Calculated properties

Crystal & Space group & System & Method & Remark & Result \\
\hline
tetragonal AgTl$_5$ & P4/mmm, No. 123 & fixed AgIn$_5$ cell & WC & - & density of states within about 0.2 eV of the Fermi level 0.437 states/eV per atom \\
tetragonal YTi$_2$Ir$_2$ & I4/mmm, No. 139 & - & r²SCAN & - & density of states within about 0.2 eV of the Fermi level 0.918 states/eV per atom \\
Zr2IrRu3 & R-3m & +1.5% biaxial strain in the (0001) plane, other dimensions held & r²SCAN & doubtful: the average over energy may be far from the value at the Fermi level itself, and can even change the other way & density of states within about 0.2 eV of the Fermi level 1.125 states/eV per atom \\
SrAuO2 & R-3m & - & r²SCAN+rVV10 & - & density of states within about 0.2 eV of the Fermi level 1.534 states/eV per atom; mean Fermi velocity 1.355 10⁵ m/s \\
tetragonal BaAg$_2$PbSi & I4mm, No. 107 & - & HSE03 & - & density of states within about 0.2 eV of the Fermi level 0.335 states/eV per atom \\
Pd5Cu4 & I4/mmm & - & LDA & - & density of states within about 0.2 eV of the Fermi level 0.779 states/eV per atom \\
orthorhombic Zr$_4$Ni & Fmmm, No. 69 & fixed Nb$_4$Ni cell & SOGGA & - & density of states within about 0.2 eV of the Fermi level 1.108 states/eV per atom \\
orthorhombic Mg$_3$YTe$_4$ & Cmmm, No. 65 & under biaxial strain of +3% in the (001) plane & WC & - & density of states within about 0.2 eV of the Fermi level 0.374 states/eV per atom \\
tetragonal MoNi$_4$Pd$_2$Zn & P$\bar{4}$m2, No. 115 & - & LAK & - & density of states within about 0.2 eV of the Fermi level 0.427 states/eV per atom \\
cubic NbPt$_3$ & Pm$\bar{3}$m, No. 221 & fixed NbIr$_3$ cell & HSE06 & - & density of states within about 0.2 eV of the Fermi level 0.996 states/eV per atom; mean Fermi velocity 3.359 10⁵ m/s; shear modulus (Hill average) 96.90 GPa; Young's modulus (Hill average) 267.3 GPa; elastic constant C11 485.0 GPa; elastic constant C12 310.6 GPa \\
LaZn4Ga2 & Cmmm & at 10 GPa & HSE06 & - & density of states within about 0.2 eV of the Fermi level 0.244 states/eV per atom \\
cubic Pt & Fm$\bar{3}$m, No. 225 & uniaxial [001] strain of -3.6%, laterally clamped & BLYP & - & density of states within about 0.2 eV of the Fermi level 1.935 states/eV per atom; mean Fermi velocity 3.915 10⁵ m/s; energy relative to the unstrained cell 18.41 meV/atom; uniaxial stress, positive in tension -9.715 GPa \\
rhombohedral Sc$_2$SiSe & R$\bar{3}$m, No. 166 & - & PBEsol & - & density of states within about 0.2 eV of the Fermi level 0.281 states/eV per atom; mean Fermi velocity 4.802 10⁵ m/s \\
monoclinic In$_2$STe$_2$ & P2/m, No. 10 & - & BEEF-vdW & - & density of states within about 0.2 eV of the Fermi level 0.356 states/eV per atom \\
Rh4AgCu & Amm2 & on the lattice of Co4AgCu & BLYP & - & density of states within about 0.2 eV of the Fermi level 1.424 states/eV per atom \\
rhombohedral IrPtGe$_2$Si$_2$ & R$\bar{3}$m, No. 166 & - & r²SCAN+rVV10 & - & density of states within about 0.2 eV of the Fermi level 0.199 states/eV per atom \\